Task: estimate the DFT (r2SCAN) result for Br6LaNaPb (P3).
Answer: bulk modulus 32 GPa

Task: estimate the DFT (r2SCAN) result for GeHfN8Si4 (Pm).
Answer: calculated band gap 3.37 eV

Task: estimate the HISS result for In2N4SnZn (Pm) (fixed ZnGa2SnN4 cell).
Answer: calculated band gap 1.90 eV

Task: estimate the hybrid DFT (HSE06) result for Y4BiS3 (I4/mmm).
Answer: lowest optical phonon at the zone centre (negative if imaginary) 49.26 cm⁻¹

Task: estimate the DFT (LDA) result for BiSe4Ta (Pnna) (remark: doubtful: it includes the strain energy of another functional's geometry).
Answer: formation energy -0.38 eV/atom

Task: estimate the GAM result for AuLa2Ni2 (Cmmm).
Answer: density of states within about 0.2 eV of the Fermi level 0.883 states/eV per atom

Task: estimate the DFT (r2SCAN) result for Mo2GaC MAX phase (P63/mmc).
Answer: calculated band gap 0.00 eV
Experimentally, it has a band gap of 0 eV (MAX phase, a metal, no gap).

Task: estimate the LAK result for Al3As6BGa2 (Cm) (under biaxial strain of -1.2% in the (010) plane).
Answer: electron effective mass 0.24 m_e